{"compound": "Cr4Ni", "space_group": "Fmmm, no. 69", "system": "(010) facet, 7.7 Å thick", "method": "optB86b-vdW", "density of states within about 0.2 eV of the Fermi level [states/eV per atom]": 1.208}
{"compound": "ZrIBr2", "space_group": "Ama2, no. 40", "system": "chlorine dopant on an iodine site (ClI), site fraction 1/8", "method": "HSE06+D3(BJ)", "remark": "doubtful: the cells may differ in a second way, such as a distortion that only some of them made, so their differences needn't come from the stated change", "substitution energy [eV]": -1.0}
{"compound": "Mg15Rh3Cu2Hg", "space_group": "C2/m, no. 12", "method": "PBEsol", "energy of formation [eV/atom]": -0.2}
{"compound": "ordered Hf0.25Zr0.75Se2", "space_group": "R-3m, no. 166", "system": "2D sheet, number of layers: 2", "method": "r2SCAN+D3(BJ)", "cleavage energy [J/m2]": 0.3}